| formula | space group | functional | remark | result |
|---|---|---|---|---|
| K5AuAs2 | P63/mmc | r2SCAN + spin-orbit coupling | The undoped crystal's own electrons and holes change the coefficient by 10 μV/K or more up to 10¹⁸ per cm³ at 600 K and up to 10¹⁹ at 900 K, and the second set's often at heavier doping and lower temperature too. Those values, of which some even have their sign reversed, hang on the gap, and on giving electrons and holes the same relaxation time. r2SCAN usually makes a gap too narrow. HSE06 gives these bands a gap of 1.00 eV | undoped carriers of each sign (600 K) 9.8e+16 per cm³; undoped carriers of each sign (900 K) 1.9e+18 per cm³ |
| Cu2In2TeS3 | C2 | HSE06 + spin-orbit coupling | - | undoped carriers of each sign (600 K) 1e+15 per cm³; undoped carriers of each sign (900 K) 6e+16 per cm³ |
| BaP₄Te₂ | Pnma | r2SCAN + spin-orbit coupling | The undoped crystal's own electrons and holes change the coefficient by 10 μV/K or more up to 10¹⁸ per cm³ at 900 K, and the second set's often at heavier doping and lower temperature too. Those values hang on the gap, and on giving electrons and holes the same relaxation time. r2SCAN usually makes a gap too narrow. HSE06 gives these bands a gap of 1.64 eV | undoped carriers of each sign (900 K) 8.3e+16 per cm³ |
| La₃SnO₆ (lanthanum tin oxide) | Cmc2₁ | r2SCAN + spin-orbit coupling | The undoped crystal's own electrons and holes change the coefficient by 10 μV/K or more up to 10²⁰ per cm³ at 300 K, up to 10²⁰ at 600 K and up to 10²¹ at 900 K, and the second set's often at heavier doping and lower temperature too. Those values, of which some even have their sign reversed, hang on the gap, and on giving electrons and holes the same relaxation time. r2SCAN can close a real gap. HSE06 gives these bands no gap | undoped carriers of each sign (300 K) 8.1e+19 per cm³; undoped carriers of each sign (600 K) 1.6e+20 per cm³; undoped carriers of each sign (900 K) 2.4e+20 per cm³ |